Computed values

solution-phase reaction H2O2 + Hf(OH)3(NHHfF3) → HfF3(OOH) + Hf(OH)3(NH2) (solvent: water), undissociated molecules at 1 mol/L in pure water, no explicit solvent by r2SCAN-D4/SMD//B3LYP-D4 (remark: checked against only a few measurements) → Gibbs energy of reaction at 25 °C -61.7 kJ/mol
aqueous-phase reaction of Al(OH)2(OAlCl2(H2O))(H2O) with H2O to give AlCl2(OH)(H2O) and Al(OH)3(H2O), undissociated molecules at 1 mol/L in pure water, no explicit solvent by ωB97M-V/SMD//B3LYP-D4 (remark: checked against only a few measurements) → Gibbs energy of reaction at 25 °C 37.5 kJ/mol, electronic energy of reaction 65.6 kJ/mol
HCl + In(NH2)2(NH3)(NHIn(NH2)2(NH3)) → InCl(NH2)2(NH3) + In(NH2)3(NH3) (in water), undissociated molecules at 1 mol/L in pure water, no explicit solvent by DLPNO-CCSD(T)/CBS//B3LYP-D4 plus ωB97M-V/SMD solvation (remark: checked against only a few measurements) → Gibbs energy of reaction at 25 °C -119.4 kJ/mol
solution-phase reaction HF + Ti(OH)3(NHTiF3) → TiF4 + Ti(OH)3(NH2) (solvent: water), undissociated molecules at 1 mol/L in pure water, no explicit solvent by ωB97M-V/C-PCM//B3LYP-D4 (remark: checked against only a few measurements) → Gibbs energy of reaction at 25 °C -97.8 kJ/mol
the aqueous reaction H3PO4 + Si(OH)2(OSiH3)(CH2CH2CF3) → Si(OH)2(CH2CH2CF3)(OP(O)(OH)2) + SiH3(OH), undissociated molecules at 1 mol/L in pure water, no explicit solvent by ωB97M-V/SMD//B3LYP-D4 (remark: checked against only a few measurements) → Gibbs energy of reaction at 25 °C 10.8 kJ/mol, electronic energy of reaction 2.1 kJ/mol
the aqueous reaction H2O2 + Si(OH)3(SiH2SiH3) → H2O + Si(OH)3(OSiH2SiH3), undissociated molecules at 1 mol/L in pure water, no explicit solvent by ωB97M-V/C-PCM//B3LYP-D4 (remark: checked against only a few measurements) → Gibbs energy of reaction at 25 °C -536.1 kJ/mol
solution-phase reaction HF + Ge(OH)(OGeOH) → GeF(OH) + Ge(OH)2 (solvent: water), undissociated molecules at 1 mol/L in pure water, no explicit solvent by LC-ωPBE-D3(BJ)/SMD//B3LYP-D4 (remark: checked against only a few measurements; the continuum hydrates HF too weakly) → Gibbs energy of reaction at 25 °C -39.9 kJ/mol
the aqueous reaction H2O2 + H16GeO2Si9 (SMILES [OH][Ge]1([OH])[SiH]2[SiH2][SiH]3[SiH2][SiH]([SiH2]2)[SiH2][SiH]1[SiH2]3) → H2O + H16GeO3Si9 (SMILES [OH][Ge]1([OH])[O][SiH]2[SiH2][SiH]3[SiH2][SiH]([SiH2]2)[SiH2][SiH]1[SiH2]3), undissociated molecules at 1 mol/L in pure water, no explicit solvent by ωB97M-V/C-PCM//B3LYP-D4 (remark: checked against only a few measurements) → Gibbs energy of reaction at 25 °C -431.2 kJ/mol
solution-phase reaction S(O)2(OH)(OOH) + GeH(SiH3)3 → H2SO4 + Ge(OH)(SiH3)3 (solvent: water), undissociated molecules at 1 mol/L in pure water, no explicit solvent by PBE0-D3(BJ)/SMD//B3LYP-D4 (remark: checked against only a few measurements) → Gibbs energy of reaction at 25 °C -357.9 kJ/mol